Calculated properties

| Crystal | Symmetry | System | Theory | Remark | Result |
|---|---|---|---|---|---|
| Al6Cu2CoRh | P3m1, no. 156 | germanium substitutional on aluminum (next to 6 Al, 1 Co, 1 Cu and 3 Rh), substituted fraction x = 1/18 | HSE06 | - | near-Fermi-level density of states (DOS, window half-width ≈ 0.4 eV) 0.219 states/eV per atom |
| CuNi4Co3 | P4mm, no. 99 | platinum substitutional on nickel (next to 4 Cu and 8 Ni), Pt doping level: 25% | PBEsol+DMFT | - | largest paramagnetic-state d-shell local moment at long times 1.249 Bohr magnetons; largest instantaneous d-shell moment m_inst 1.742 Bohr magnetons |
| NbTiSi4 | C2/m, no. 12 | (100) slab, t_film = 6.8 Å | r²SCAN+SOC | - | calculated VBM–CBM gap 0.00 eV |
| Tl3Na2Br5 | C2/m, no. 12 | - | HSE03 | - | calculated VBM–CBM gap 3.31 eV |
| anorpiment (arsenious sulfide) | - | zinc substitutional on arsenic (site 1 of 4), substituted fraction x = 1/16 | HSE06+D3(BJ) | doubtful: it includes the strain energy of another functional's geometry | substitutional energy 0.77 eV |
| Al5AsSe4 | Immm, no. 71 | - | r2SCAN | - | formation enthalpy -0.45 eV atom⁻¹ |
| NiRh4 | I4/m, no. 87 | (101) slab, t_film = 9.4 Å | PBEsol | - | calculated VBM–CBM gap 0.00 eV |
| Al4Ag | I4/mmm, no. 139 | palladium substitutional on silver, substituted fraction x = 1/5 | r2SCAN | - | lattice parameter a 2.852 Å; c-axis lattice parameter 19.58 Å; mean dopant–neighbour distance over the 12 closest atoms 2.791 Å; change in average atomic volume -1.379 % |
| Zn2BaO3 | Immm, no. 71 | - | GAM | - | static dielectric constant ε_0 96.2 |
| AgCuCeK2S4 | Cm, no. 8 | - | PET-OMat-S (machine-learned potential) | - | compression modulus 31 GPa |
| AlZnTi2 | P4/mmm, no. 123 | neutral aluminum-on-zinc antisite, 32 atoms per supercell | r²SCAN+D3(BJ)-ATM | - | near-Fermi-level density of states (DOS, window half-width ≈ 0.4 eV) 0.858 states/eV per atom |
| GdCuO3 | Pnma | (100) surface, 6.2 Å film | HISS | - | magnetic moment 1.40 μB per atom |
| La2ZnCrO6 | R-3 | (11-20) surface, 8.3 Å film | PBEsol | - | largest local spin magnetic moment μ_spin 1.978 Bohr magnetons |
| Ca6Ba | R-3, no. 148 | - | MACE-MPA-0 (machine-learned potential) | - | mean atomic volume 44.6 Å^3/atom |
| Al2Co3WTi2Ge | Pm, no. 6 | - | PBEsol | doubtful: the cell and its end members may not have kept one structure | mixing energy relative to Ti2WCo3Ge3 and Ti2WCo3Al3 in the Amm2 structure -10.85 meV atom⁻¹ |
| Al2Cu4AgNi | R3m, no. 160 | neutral aluminum-on-silver antisite, 32 atoms per supercell | rev-vdW-DF2 | - | near-Fermi-level density of states (DOS, window half-width ≈ 0.4 eV) 0.310 states/eV per atom |